First-principles data

Randomly placed B atoms on Si sites in CoSi (P213) (6.2 per 100 lattice sites, or 12% of the Si sites, begun with parallel moments) was studied in DFT-PBEsol, where its typical nearest-neighbour B–B separation equals 3.14 Å, its typical nearest-neighbor distance from B to Si equals 2.60 Å, its typical nearest-neighbor distance from B to Co equals 2.14 Å, its typical nearest-neighbour Si–Si separation equals 2.65 Å, its typical nearest-neighbor distance from Si to Co equals 2.26 Å and its typical nearest-neighbour Co–Co separation equals 2.60 Å.